DFT results

Calculations on La3Re2O9 (space group P-1) with r2SCAN+rVV10 yield a density of 8.04 g/cm³, an energy above competing phases of -6 meV/atom and a cohesive energy of 6.82 eV/atom.
With r²SCAN, we obtain for MgHf2Ni9 (space group R-3m, No. 166) a density of 10.22 g/cm³, an energy above competing phases of 56 meV/atom, a cohesive energy of 5.01 eV/atom and a states at Fermi level of 0.63 per eV per atom.
Calculations on Sc2VTe4 (space group Cm, No. 8) with r²SCAN yield a density of 5.53 g/cm³, an energy above competing phases of 12 meV/atom and a cohesive energy of 4.32 eV/atom.
Calculations on Sc3PdAl3Ge2 (space group P-62m, No. 189) with r2SCAN+rVV10 yield a density of 4.97 g/cm³, an energy above competing phases of -39 meV/atom, a cohesive energy of 4.90 eV/atom and a states at Fermi level of 0.42 per eV per atom.